DFT results

Formula	Symmetry	System	Theory	Remark	Result
amorphous In-Zn oxide (In:Zn = 1:2)	-	O atom (bonded to 2 In and 2 Zn; 3.73 Å from the defect) at an O vacancy (charge +2; the missing O was bonded to 1 In and 3 Zn; nearest metals Zn at 2.3 Å, In at 2.4 Å, Zn at 2.8 Å, Zn at 2.9 Å and Zn at 3.0 Å)	r2SCAN meta-GGA	not checked against measurements; a learned potential made the glass; without the cell's charged background, about 0.2 eV higher per unit of positive charge; with the core hole its sign may differ	initial-state ΔBE(O 1s) vs. the O mean in the defect-free film -0.08 eV; defect-induced initial-state shift in the O 1s binding energy of the same atom 0.13 eV
adsorbate-free Ta (110) facet	-	Ru atom (in ORu; bonded to O, and to 2 Ta of the surface) of reacted RuO4 (split into ORu (on Ta) and 3 × O (on Ta)), coverage 0.81 per nm²	PBEsol ΔSCF on r2SCAN+rVV10 geometries	not checked against measurements; other products may be lower; less sure for a transition metal in a compound	XPS chemical shift of Ru 3d5/2 vs. Ru bonded to 4 O in RuO4(g) (adsorbate-free surface work function added) -10.93 eV
beta-Ga2O3	C2/m	Li on Ga's site next to Ti on Ga's site, charge +2, spin 3/2, on the Ga site with 4 O at a mean 1.84 Å and the Ga site with 6 O at a mean 2.00 Å, about Cs symmetry, nucleus: Li with 4 O at 1.84 to 1.93 Å, part of the defect, 1.93 Å from the atom with the most spin	HSE06 hybrid DFT	the ground state is unsure	⁷Li isotropic hyperfine coupling constant -3.52 MHz; anisotropic ⁷Li hyperfine constant b (A∥ = a + 2b) -0.74 MHz; quadrupole coupling constant χ(⁷Li) 0.08 MHz; ∫(ρ↑ − ρ↓) dV over the atom's Voronoi cell -0.007 electrons; atomic s spin population ρ_s (PAW sphere) -0.001 electrons; atomic p spin population ρ_p (PAW sphere) -0.003 electrons
Si vacancy near the SiO2/relaxed Si0.75Ge0.25(001) interface	-	1.2 Å into the Si0.75Ge0.25 from interface 1, at a site bonded to 1 Ge + 1 O + 2 Si	HISS	one site in one model; includes a wider rearrangement of the stack; its rebonding leaves an atom further out short of a bond; not converged with the cell's size; the same calculation in HSE06 missed its lab check	0/-1 CTL relative to the Si0.75Ge0.25 VBM 1.07 eV
F-43m SiGe host with magnesium incorporated at 3.12% of the silicon lattice positions (7.3×10²⁰ cm⁻³)	-	ordered alloy, periodic array of neutral dopants, at the undoped r2SCAN lattice, no spin-orbit coupling	TASK on r2SCAN geometries	not checked against measurements	conduction valley offset ΔE_L from the band edge (undoped host) 0.541 eV; doping shift ΔE_L − ΔE_c of the CB valley at L relative to the band edge 0.017 eV
the reaction POF3* → PF2O* + F* on Rh(100)	-	-	harmonic transition-state theory on rev-vdW-DF2	this method missed its lab check on barriers	log10 k_f(200 °C) in s⁻¹ 11.0; log10 k_f(300 °C) in s⁻¹ 11.3; log10 k_f(400 °C) in s⁻¹ 11.6; 300 °C reverse rate constant per site at unit coverages, log10(k/s⁻¹) 4.4; base-10 logarithm of the reactive sticking coefficient at 300 °C 0.0
amorphous oxide of In and Ga in the atomic ratio 2:1	-	Ga atom (bonded to 5 O; 2.47 Å from the defect) at interstitial H (charge +1; as a hydroxyl; nearest metals Ga at 2.2 Å, Ga at 2.5 Å, In at 2.7 Å, In at 2.8 Å and Ga at 2.8 Å)	r2SCAN meta-GGA	not checked against measurements; a learned potential made the glass; without the cell's charged background, about 0.2 eV higher per unit of positive charge; with the core hole its sign may differ	initial-state ΔBE(Ga 1s) vs. the Ga mean in the defect-free film -0.04 eV; defect-induced initial-state shift in the Ga 1s binding energy of the same atom 0.33 eV
TiC	Fm-3m	migration of the S interstitial, at rest S takes a site of C and pushes that atom out, under 1 bar each of H2S and H2, as if the solution stayed dilute and no compound formed	RPBE + harmonic transition-state theory on rescaled r2SCAN geometries and vibrations	not checked against measurements; the lowest interstitial has a host atom off its site, which may take a high barrier to reach; in the undisturbed crystal it would dissolve less, bind to vacancies much more strongly and perhaps move faster; a lower path may have been missed; reaching this path from the most stable site may cost more	log₁₀ of the permeability Φ (atoms m⁻¹ s⁻¹) at 100 °C -97.7; log₁₀ of the permeability Φ (atoms m⁻¹ s⁻¹) at 400 °C -45.4; log₁₀ of the permeability Φ (atoms m⁻¹ s⁻¹) at 800 °C -21.0
C_Si near the interface of SiO2 with the polar (0001) and (000-1) faces of 4H-SiC	-	1.3 Å into the amorphous SiO2 from interface 2, the C face, (000-1), of 4H-SiC against SiO2, at a site bonded to 4 O	HSE06 hybrid DFT	one site in one model	integrated spin density in charge state +2 0.00 Bohr magnetons; closest-neighbor bond length of the C atom, to O, charge state +2 1.272 Å; intrinsic atomic orbital charge, C atom, q = +2 0.80 e
Si2H6 on F-precovered Ir(211) (12.8 F/nm²)	-	1.09 nm² cell	RPBE//rev-vdW-DF2	the same calculation in rev-vdW-DF2 missed its lab check on clean surfaces; the layer rearranges into a higher form than its reference, and a lower one may exist; a pose with a barely broken bond is lower; an adsorbed state may be short-lived; it may split as it lands	adsorption energy E_ads (negative = bound) 0.77 eV
polar orthorhombic HfO2 (space group Pca2_1) with 3.12% of the cations replaced by Ca and 6.25% by Ta	-	stress-free, one quasi-random Hf29Ta2CaO64 cell	r2SCAN+rVV10	-	mean q_B(Ta) 3.04 e; mean q_B(Hf) 2.73 e; mean q_B(Ca) 1.58 e; mean q_B(O) -1.36 e
W	Pm-3n	migration of the Si interstitial	r2SCAN meta-GGA	-	silicon Bader net charge in the minimum-energy state 0.00 e; magnetic moment of the silicon atom in the minimum-energy configuration 0 Bohr magnetons; relaxation volume Ω_rel of the lowest-energy state 17.2 Å^3; shortest Si–W interatomic distance in the most stable configuration 2.19 Å